| Formula | Symmetry | Case | Functional | Remark | Result |
|---|---|---|---|---|---|
| Mg$_2$Pt$_9$Ag | P4/mmm | lithium incorporated on the magnesium sublattice (Li$_{Mg}$), 1/4 substitution | HSE06 | - | density of states within about 0.4 eV of the Fermi energy 0.597 states/eV per atom |
| AlSeCl | P3m1 | - | PET-MAD-S 1.6+D3(BJ) (machine-learned potential) | - | bulk modulus 27 GPa |
| PtAg$_3$ | - | (010)-oriented film, approximately 8 Å thick, {110} in cubic notation, with copper replacing the outermost silver | LDA | - | density of states within about 0.2 eV of the Fermi energy 0.427 states/eV per atom |
| γ-Nb$_5$Si$_3$ | - | indium incorporated on the silicon sublattice (In$_{Si}$), 1/12 substitution | r2SCAN-L | doubtful: the average over energy may be far from the value at the Fermi level itself, and can even change the other way | density of states within about 0.4 eV of the Fermi energy 0.602 states/eV per atom |
| W2Ni5Pt | C2 | middle pair | r2SCAN+SOC | - | density of states within about 0.4 eV of the Fermi energy 0.508 states/eV per atom |
| Al$_5$P$_2$As$_3$ | C2 | - | r2SCAN | - | directionally averaged hole effective mass (harmonic mean) 0.309 m_0 |
| Mg$_5$MnPt$_6$ | Immm | (001) surface, d$_{slab}$ = 6.2 Å | HSE06 | - | work function Φ 4.16 eV |
| Ti$_5$MoCu$_2$ | I4/mmm | - | MS0 | - | density of states within about 0.2 eV of the Fermi energy 1.290 states/eV per atom |
| CsOsNO3 | Pnma | Cl substituting for O (3-fold site), 1 in 12 | r2SCAN | - | total magnetic moment per cell 1 μB |
| PdGeSe4 | P2/m | - | r2SCAN+D3(BJ) | - | heat of formation -0.27 eV/atom |
| Mg$_3$Rh$_3$Ge | R-3m | neutral germanium vacancy defect (Vac$_{Ge}$), supercell of 28 atoms | PBEsol | - | density of states within about 0.4 eV of the Fermi energy 0.303 states/eV per atom |
| Cd$_2$ZnS$_2$Te | P3m1 | - | HSE03+SOC | doubtful: the gap is so narrow that the bands may be crossed or inverted | theoretical bandgap energy 0.06 eV |
| H$_2$MoO$_3$Cl$_2$ | Pmn2$_1$ | tantalum incorporated on the molybdenum sublattice (Ta$_{Mo}$), 1/4 substitution | LDA | - | total magnetic moment per cell 1 μB; maximum spin magnetic moment on a single atom 0.574 μB |
| γ-Fe | - | substitutional cobalt atom (Co$_{Fe}$), with 3.7% cobalt | PBEsol | - | density of states within about 0.4 eV of the Fermi energy 1.582 states/eV per atom; DOS spin polarization near E$_F$ 0.85 %; total magnetic moment per cell 0.449 μB; maximum spin magnetic moment on a single atom 0.543 μB |
| InAlS3 | Cmc21 | sheet, 3 layers | HISS | - | theoretical bandgap energy 3.72 eV |
| Ba3SrTaNbO9 | P3m1 | - | r2SCAN | doubtful: the cell and its end members may not have kept one structure | ΔE$_{mix}$ vs. P-3m1 Ba$_3$SrTa$_2$O$_9$ and P-3m1 Ba$_3$SrNb$_2$O$_9$ -0.257 meV/atom |